{"compound": "O vacancy with added H near the interface of SiO2 on the polar faces of GaN", "system": "0.7 Å inside the a-SiO2 layer, measured from interface 1 with the Ga-face (0001) of GaN", "method": "HSE06 hybrid DFT", "remark": "one site in one model; the passivant doesn't stay bonded at the defect; this method missed its lab check", "E(+3/+1) − EV, with EV of GaN [eV]": 1.05}